RPBE ΔSCF on r2SCAN+rVV10 geometries run on bare TiN(111), ending in Ti, surface Ti atom (bonded to 3 N, and to O of the adsorbate; level with the adsorbate-free surface's top heavy atom; one of 6 alike) beside reacted RuO4 (split into Ru (on Ti) and 4 × O (on Ti)), surface coverage 1.08 nm⁻² (remark: its lab check passed, but had no case like this; its calibration, in a metal, may not carry over; other products may be lower) finished: Ti 2p3/2 BE (vs. EF, one-point calibration to experiment) = 454.46 eV
LAK ΔSCF on r2SCAN geometries run on non-crystalline HfO2 confined between the (001) faces of two TiN electrodes, Ti atom (bonded to 1 O at 2.01 Å and 5 N at 2.05 to 2.14 Å; bonded to the added O; in the electrode's outer plane) at interstitial O (1.9 Å into the amorphous HfO2 from the electrode's outer plane) in a stack (remark: atoms' shifts narrowly missed their lab check; one small model of the interface; the stack has a lower, rebuilt form; includes a wider rearrangement of the stack; atoms move off their sites) finished: Fermi-level-referenced Ti 2p3/2 binding energy (calibrated with one measured line) = 455.07 eV, Ti 2p core-level shift relative to the mean binding energy inside the defect-free electrode = 0.02 eV
r2SCAN ΔSCF on r2SCAN+rVV10 geometries run on hydroxyl-covered anatase TiO2(001) with a terminal OH density of 4.7 × 10¹⁴ cm⁻², Ti atom (in C8H19O3Ti; bonded to 3 O, and to 2 O of the surface) of the adsorbed product of the step O-Ti(OtBu)3* + H2O → O-Ti(OH)(OtBu)2* + tBuOH (earlier: Ti(OtBu)4 binds at O-H and loses OtBu as tBuOH), surface coverage 0.78 nm⁻² (remark: its lab check passed, but had no case like this; the real surface's full reconstruction is left out; its calibration, in a metal, may not carry over; the product may have lower forms; less sure for a transition metal in a compound) finished: Ti 2p3/2 BE (vs. E_vac of the adsorbate-free surface, one-point calibration to experiment) = 462.91 eV
r2SCAN ΔSCF on r2SCAN+rVV10 geometries run on bare, unpassivated (001) surface of the C54 polymorph of TiSi2, surface Ti atom (bonded to H and 8 Si, and to C of the adsorbate; level with the adsorbate-free surface's top heavy atom; one of 2 alike) beside intact adsorbed Ta(NMe2)5, surface coverage 0.64 nm⁻² (remark: its lab check passed, but had no case like this; the thin slab distorts; the surface is metastable, as it has a lower form; its calibration, in a metal, may not carry over; at best metastable, as a reacted form is lower) finished: Ti 2p3/2 BE (vs. EF, one-point calibration to experiment) = 453.82 eV